formula; case; functional; remark; result
Ti3AlC(001)/monoclinic HfO2(001)/Ti3AlC(001); "Ti atom (bonded to 1 O at 2.03 Å, 1 H at 2.06 Å, 1 C at 2.13 Å and 3 Al at 2.71 to 3.05 Å; bonded to the added H; in the electrode's outer plane) at interstitial H (1.8 Å into the monoclinic HfO2(001) from the electrode's outer plane) in a stack"; LAK ΔSCF on r2SCAN geometries; "atoms' shifts narrowly missed their lab check; one small model of the interface; the stack's own moments are left out"; change in the same atom's Ti 2p binding energy on introducing the defect 0.02 eV
monoclinic Ga2O3; Ti-for-Ga substitution next to a N-for-O substitution, charge 0, on the O site with 3 Ga at 1.84 to 1.94 Å and the Ga site with 6 O at 1.94 to 2.07 Å, atom: Ti with 1 N at 1.80 Å and 5 O at 1.95 to 2.17 Å, part of the defect; r2SCAN ΔSCF; such values missed their lab check, which had only other elements; "Ti 2p core-level binding energy shift relative to substitutional Ti on the Ga site in charge state +1 -1.48 eV; initial-state contribution to the Ti 2p core-level shift relative to substitutional Ti on the Ga site in charge state +1 -1.58 eV; final-state relaxation contribution to the Ti 2p BE shift (reference: Ti on the Ga sublattice at charge +1) 0.10 eV"
hexagonal GaN; Ti interstitial defect, charge +4, atom: Ti with 6 N at 1.82 to 2.68 Å and 6 Ga at 2.52 to 2.72 Å, part of the defect; PBEsol ΔSCF on r2SCAN geometries; "such values missed their lab check, which had only other elements; less sure, as charge may have moved towards the hole"; Ti 2p core-level binding energy shift relative to substitutional Ti on the Ga site in charge state +1 1.32 eV